First-principles data

Q: What does HISS give for a magnesium–phosphorus defect pair (Mg(Si)–P(Si)) in low quartz (silica) (net spin 1 μB at charge 0 and 0 μB at charge -1) (remark: such values missed their lab check)?
A: The vertical emission energy if radiative (electron capture at charge 0) is 4.41 eV, the vertical photoionization energy (electron release from charge -1) is 7.43 eV, the vertical emission energy if radiative (hole capture at charge -1) is 1.54 eV and the vertical photoionization energy (hole release from charge 0) is 4.57 eV.

Q: What does HISS give for chromium at the lanthanum position in hexagonal lanthanum oxide (#164) (net spin 1 μB at charge +4 and 0 μB at charge +3) (remark: an unsure charge correction; such values missed their lab check)?
A: The vertical emission energy if radiative (electron capture at charge +4) is 3.80 eV.

Task: estimate the DD-r²SCAN result for a vacancy–oxygen defect pair (V(Si)–Oᵢ) in 4H-silicon carbide (#186) (on the quasi-cubic site of Si, net spin 1 μB at charge -1 and 0 μB at charge -2, in a metastable form at charge -1) (remark: the same atoms are lower as another defect; such values missed their lab check).
Answer: vertical emission energy if radiative (electron capture at charge -1) 0.30 eV, vertical photoionization energy (electron release from charge -2) 1.13 eV, vertical emission energy if radiative (hole capture at charge -2) 2.37 eV and vertical photoionization energy (hole release from charge -1) 3.20 eV

Q: What does HSE06 hybrid DFT give for a zinc–vacancy defect pair (Zn(Al)–V(N)) in aluminum nitride (net spin 1 μB at charge +1 and 0 μB at charge 0) (remark: such energies were too low in their lab check)?
A: The vertical emission energy if radiative (electron capture at charge +1) is 2.95 eV, the vertical photoionization energy (electron release from charge 0) is 5.16 eV, the vertical emission energy if radiative (hole capture at charge 0) is 0.43 eV and the vertical photoionization energy (hole release from charge +1) is 2.64 eV.

Task: estimate the HSE06 hybrid DFT result for a barium–tantalum defect pair (Ba(Hf)–Ta(Hf)) in monoclinic hafnium oxide (net spin 1 μB at charge 0 and 0 μB at charge -1, in a metastable form at charge -1) (remark: one charge is never the lowest (negative U); such energies were too low in their lab check).
Answer: vertical emission energy if radiative (electron capture at charge 0) 2.69 eV and vertical photoionization energy (electron release from charge -1) 5.52 eV

Task: estimate the HISS result for a germanium–magnesium defect pair (Ge(C)–Mg(C)) in diamond (carbon) (net spin 0 μB at charge 0 and 1 μB at charge -1) (remark: it has rearranged away from the named sites; such values missed their lab check).
Answer: vertical emission energy if radiative (electron capture at charge 0) 0.43 eV, vertical photoionization energy (electron release from charge -1) 2.77 eV, vertical emission energy if radiative (hole capture at charge -1) 3.25 eV and vertical photoionization energy (hole release from charge 0) 5.58 eV

Q: What does DD-r²SCAN give for Sb on Cd's site in zinc-blende CdTe (F-43m) (net spin 1 μB at charge +2 and 0 μB at charge +1) (remark: such values missed their lab check)?
A: The vertical emission energy if radiative (electron capture at charge +2) is 1.37 eV and the vertical photoionization energy (hole release from charge +2) is 0.43 eV.

Q: What does HSE06 hybrid DFT give for a sulfur–vacancy defect pair (S(O)–V(O)) in beta-gallium oxide (#12) (on the O site with 3 Ga neighbours at a mean 1.91 Å and the O site with 3 Ga neighbours at a mean 1.87 Å, net spin 1 μB at charge +1 and 0 μB at charge 0, in a metastable form at charge +1) (remark: one charge is never the lowest (negative U); the host also self-traps holes; such energies were too low in their lab check)?
A: The vertical emission energy if radiative (hole capture at charge 0) is 0.89 eV and the vertical photoionization energy (hole release from charge +1) is 3.23 eV.

Task: estimate the DD-r²SCAN result for O on Si's site in diamond cubic Si (Fd-3m) (net spin 0 μB at charge 0 and 1 μB at charge -1) (remark: it has rearranged away from the named sites; such values missed their lab check).
Answer: vertical emission energy if radiative (electron capture at charge 0) 0.20 eV, vertical photoionization energy (electron release from charge -1) 0.47 eV, vertical emission energy if radiative (hole capture at charge -1) 0.68 eV and vertical photoionization energy (hole release from charge 0) 0.95 eV

Q: What does HISS give for Zn on Ga's site next to a vacancy of N in wurtzite GaN (P63mc) (net spin 1 μB at charge +1 and 0 μB at charge 0) (remark: one charge is never the lowest (negative U); such values missed their lab check)?
A: The vertical emission energy if radiative (electron capture at charge +1) is 1.69 eV, the vertical photoionization energy (electron release from charge 0) is 3.71 eV, the vertical emission energy if radiative (hole capture at charge 0) is 0.35 eV and the vertical photoionization energy (hole release from charge +1) is 2.37 eV.

Task: estimate the DD-r²SCAN result for carbon at the oxygen position in monoclinic zirconia (#14) (on the O site with 3 Zr neighbours at a mean 2.09 Å, net spin 0 μB at charge +6 and 1 μB at charge +5) (remark: it has rearranged away from the named sites; one charge is never the lowest (negative U); an unsure charge correction; such values missed their lab check).
Answer: vertical emission energy if radiative (electron capture at charge +6) 1.11 eV and vertical photoionization energy (electron release from charge +5) 4.92 eV

Task: estimate the r2SCAN meta-GGA result for Be on Al's site in α-Al2O3 (R-3c) (net spin 3 μB at charge +2 and 2 μB at charge +1) (remark: the spin is unsure; one charge would lose its carrier to a band; such energies were too low in their lab check).
Answer: vertical emission energy if radiative (electron capture at charge +2) 6.73 eV and vertical photoionization energy (hole release from charge +2) 0.42 eV

Q: What does DD-r²SCAN give for germanium at the zinc position in zinc selenide (net spin 1 μB at charge +1 and 0 μB at charge 0) (remark: such values missed their lab check)?
A: The vertical emission energy if radiative (electron capture at charge +1) is 0.88 eV, the vertical photoionization energy (electron release from charge 0) is 1.77 eV, the vertical emission energy if radiative (hole capture at charge 0) is 1.04 eV and the vertical photoionization energy (hole release from charge +1) is 1.93 eV.

Task: estimate the HISS result for a gallium–vacancy defect pair (Ga(Si)–V(Ge)) in zinc-blende Si₀.₅Ge₀.₅ (an ordered alloy, net spin 1 μB at charge 0 and 2 μB at charge -1) (remark: the same atoms are lower as another defect; the spin is unsure; such values missed their lab check).
Answer: vertical emission energy if radiative (electron capture at charge 0) 0.56 eV, vertical photoionization energy (electron release from charge -1) 0.92 eV, vertical emission energy if radiative (hole capture at charge -1) 0.43 eV and vertical photoionization energy (hole release from charge 0) 0.79 eV

Task: estimate the r2SCAN meta-GGA result for titanium at the boron position in zinc-blende boron arsenide (net spin 0 μB at charge +1 and 1 μB at charge 0, in a metastable form at charge +1) (remark: such energies were too low in their lab check).
Answer: vertical emission energy if radiative (electron capture at charge +1) 1.12 eV, vertical photoionization energy (electron release from charge 0) 1.19 eV, vertical emission energy if radiative (hole capture at charge 0) 0.19 eV and vertical photoionization energy (hole release from charge +1) 0.26 eV

Q: What does HISS give for nitrogen at the oxygen position in ordered Hf₀.₅Zr₀.₅O₂ (#7) (on the O site with 2 Hf + 1 Zr neighbours at a mean 2.11 Å, net spin 1 μB at charge +2 and 0 μB at charge +1, in a metastable form at charge +1) (remark: such values missed their lab check)?
A: The vertical emission energy if radiative (electron capture at charge +2) is 2.40 eV and the vertical photoionization energy (electron release from charge +1) is 5.05 eV.